the gas-phase dissociative ionization e⁻ + dioxane → C4H7O2⁺ (SMILES [CH]1COCCO1) + H + 2 e⁻ (parent molecule: 1,4-dioxane) was studied in CCSD(T)//ωB97X-D3(BJ), where its 0 K thermochemical limit for the reaction equals 10.55 eV.